Computed values

HgSTe (Te fraction 0.119) (P3₂21), random substitutional alloy | r2SCAN+rVV10 | mean nearest-neighbor Hg–S bond distance: 2.39 angstrom | mean nearest-neighbor Hg–Te bond distance: 2.65 angstrom
2H-silver iron oxide, (112̄0) face, outermost layer AgFeO₂, subsurface AgFeO₂, from the bulk band edges | DFT-HSE06 | E_vac − E_VBM: 5.8 eV
Sc₂BaSi₃O₁₀ (P2₁/m) | DFT-r2SCAN | E above hull: 0.0 meV atom⁻¹ | cohesive energy (E_coh): 6.67 eV atom⁻¹ | mass per unit volume: 3.93 g/cc
Ca3Al2As4 (C2/c), V on Al's site, in the growth that favours it most | r2SCAN with HSE06 band edges | formation energy E_f of the defect with charge +2 for a Fermi level at the top of the valence band: 0.48 eV | formation energy E_f of the defect with charge +1 for a Fermi level at the top of the valence band: 0.35 eV | formation energy E_f of the defect with charge 0 for a Fermi level at the top of the valence band: 0.54 eV | formation energy E_f of the defect with charge -1 for a Fermi level at the top of the valence band: 1.59 eV | formation energy E_f of the defect with charge -2 for a Fermi level at the top of the valence band: 3.16 eV | formation energy E_f of the defect with charge -3 for a Fermi level at the top of the valence band: 5.04 eV
LuSn2 (Cmcm), (021) surface, ending in Sn over Sn and Lu | DFT-r2SCAN | half the trace of the surface stress tensor (tensile positive): 1.2 N/m
Sc₂Pr₂BaO₇ (P4₂/mnm), Pr-site vacancy (V_Pr) | r2SCAN with HSE06 band edges (remark: further charges may be stable; 4f levels left out) | (+/0) level relative to the valence band maximum: 0.90 eV | (+/0) level's depth below the conduction band minimum: 4.27 eV | (0/2-) level relative to the valence band maximum: 1.24 eV | (0/2-) level's depth below the conduction band minimum: 3.94 eV | (2-/3-) level relative to the valence band maximum: 1.53 eV | (2-/3-) level's depth below the conduction band minimum: 3.65 eV
Ti₃Mg₂O₈ (P6₃mc), Al substitutional on Ti (Al_Ti) | r2SCAN with HSE06 band edges (remark: further charges may be stable) | zero-phonon line for electron capture in charge state 0: 3.14 eV | lattice reorganization energy λ (e⁻ capture, initial q = 0): 1.51 eV | mean phonon energy ħω for electron capture at q = 0: 59 meV | S (Huang–Rhys, lower bound) for e⁻ capture at q = 0: 25.4 | configuration-coordinate crossing-point barrier for electron capture by the 0 charge state: 0.44 eV | Eem (radiative e⁻ capture, initial charge 0): 1.63 eV
V₃Ge₀.₇₅Al₀.₂₅ (Pm3̄n), random substitutional alloy | DFT-r2SCAN | mean nearest-neighbor V–Ge bond distance: 2.66 angstrom | mean nearest-neighbor V–Al bond distance: 2.68 angstrom
CuNiBa₂ (R3m) | r2SCAN+rVV10 | exfoliation energy per unit area: 37.3 meV/Å^2 | exfoliation energy per atom: 150 meV atom⁻¹ | monolayer density of states at the Fermi level: 0.86 per eV per atom | monolayer work function: 2.66 eV | net magnetic moment of the monolayer: 0.73 μB per formula unit
SbAs₂ (C2/m) | DFT-HSE06 | calculated band gap energy Eg of the free-standing monolayer: 1.14 eV
TiGaLaO₅ (C2/c), (110) face, outermost layer O, subsurface LaGaO, from the bulk band edges | DFT-r2SCAN | electron affinity (EA): 3.5 eV
low quartz (silicon dioxide), C-Mg pair (C_Si–Mg_Si) | DFT-HSE06 (remark: C_Si–Mg_Si can rearrange into a lower defect; the host may rearrange around Mg_Si(0)) | complex binding energy for neutral defects (positive means attraction): 1.53 eV